Simulation summary

Compound, Symmetry, System, Method, Remark, me* [m0]
monoclinic SnSi5Ge6, C2, "(010) biaxial strain, ε = -1%", PBE, doubtful, 0.14
hexagonal WMoS4, P-6m2, "(0001) biaxial strain, ε = -1.5%", PBE+D3(BJ), -, 0.50
monoclinic GeSiO4, C2, -0.5% strain applied along the [001] axis, PBE+D3(BJ), -, 0.65
pyrite-type MgF2, -, at 20 GPa, r2SCAN, -, 0.52